First-principles data

CuFeAlS4 (space group P4122) / DFT (r2SCAN) / states at the Fermi level: 0.086 per eV per atom
Ga₃Cu₁₁ (space group Amm2) / DFT (r2SCAN) / formation energy: -0.09 eV/atom
Al₈MgY₃ (space group R3m) / DFT (r2SCAN) / resistivity times mean free path along worst axis: 23.2 ×10⁻¹⁶ Ω m²
AuVTi₂N (space group P4/mmm) / DFT (r2SCAN) / largest spin moment within a sphere: 1.38 μB
NiFr₂Se₂ (space group Immm) / r²SCAN+rVV10 / distance to the next valence band: 0.53 eV
Cr₄CuGeS₈ (space group F4̄3m) / DFT (r2SCAN) / interband ε2 (3 eV): 8.0 / interband ε2 (5 eV): 6.8
PbSr₄Cl₁₀ (space group I4/m) / r²SCAN+rVV10 / hole mass (in the ab plane): 8.2 m_e / hole mass (along c): 1.3 m_e
Cu₂Mg₃Ca (space group P6/mmm) / DFT (r2SCAN) / states at the Fermi level per eV per atom of its element (Ca 3d): 0.59 / states at the Fermi level per eV per atom of its element (Cu 3d): 0.054
SrZn6Ga2 (space group P4/mmm) / DFT (r2SCAN) / absorption of a small sphere in water (400 to 700 nm): 8.9 μm²/μm³ / absorption of a small sphere in water (700 to 1350 nm): 4.4 μm²/μm³
C₁₄H₁₂BrF₃O₂ (space group P2₁) / r²SCAN+rVV10 / mean Bader basin volume (C): 9.1 Å³ / mean Bader basin volume (H): 6.4 Å³ / mean Bader basin volume (O): 15.9 Å³ / mean Bader basin volume (Br): 36.6 Å³ / mean Bader basin volume (F): 15.8 Å³
C₁₆H₁₇NO (space group P2₁) / hybrid DFT (HSE06) / calculated band gap: 5.01 eV
Ir₃MnLa₂ (space group R3̄m) / DFT (r2SCAN) / resistivity times mean free path along worst axis: 20.8 ×10⁻¹⁶ Ω m²
InMgCa₂ (space group Cmcm) / DFT (r2SCAN) / quadrupole coupling size (Mg): 6.50 MHz / highest NQR line (Mg): 1.90 MHz / field gradient Vzz (In): -3.83 ×10²¹ V/m² / field gradient's asymmetry (In): 0.51 / quadrupole coupling size (In): 71.5 MHz / highest NQR line (In): 11.7 MHz
Cu2GaBS4 (space group I-4) / DFT (r2SCAN) / bulk modulus: 101 GPa
PdBaSb₃ (space group Cmcm) / r²SCAN+rVV10 / permittivity at 633 nm (ε1): -0.73 / permittivity at 633 nm (ε2): 14
Pd₈TiSb₂ (space group C2/m) / DFT (r2SCAN) / nearest neighbours (Pd–Sb): 2.63 Å / nearest neighbours (Ti–Pd): 2.69 Å
Sc6Ga2CO (space group P4/mmm) / DFT (r2SCAN) / permittivity at 633 nm (ε1): 7.7 / permittivity at 633 nm (ε2): 22
Tl2CdGeO4 (space group Pmn21) / r²SCAN+rVV10 / nearest neighbours (Ge–O): 1.76 Å / nearest neighbours (Cd–O): 2.18 Å / nearest neighbours (Tl–O): 2.43 Å
ordered Ta₀.₅Nb₀.₅IrGe (space group Pm) / DFT (r2SCAN) / bulk over shear modulus: 2.49 / longitudinal sound speed: 5.10 km/s / transverse sound speed: 2.61 km/s / mean sound speed: 2.92 km/s / Debye temperature: 333 K / minimum lattice thermal conductivity: 0.84 W/(m K)
Ba3Cu3Si2 (space group R-3m) / DFT (r2SCAN) / resistivity times mean free path along worst axis: 28.7 ×10⁻¹⁶ Ω m²
Fe₂Yb (space group P6₃/mmc) / DFT (r2SCAN) / mean Bader charge (Yb): 1.17 e / mean Bader charge (Fe): -0.59 e
GaIr₂Y₂ (space group C2/c) / DFT (r2SCAN) / permittivity at 633 nm (ε1): 1.6 / permittivity at 633 nm (ε2): 17
C8H2CrN2O5 (space group C2/c) / r²SCAN+rVV10 / electrons per atom (filled shells, Cr 3d): 5.4 / band centre from the valence band top (filled shells, Cr 3d): -1.78 eV / electrons per atom (filled shells, C 2p): 2.2 / band centre from the valence band top (filled shells, C 2p): -5.48 eV / electrons per atom (filled shells, O 2p): 4.4 / band centre from the valence band top (filled shells, O 2p): -6.18 eV
PtHgSr₃O₆ (space group R3̄c) / DFT (r2SCAN) / electron mass (in the ab plane): 0.55 m_e / electron mass (along c): 0.41 m_e